compound  space group  system  functional  remark  specific surface energy [J m-2]
GaAl4PSb4(100)  Imm2  film thickness 8.5 Å  r2SCAN+SOC  doubtful: it includes the strain energy of another functional's geometry  0.63
anticotunnite Li2O(001)  -  film thickness 11.7 Å  rigid-ion Morse (force field)  -  0.84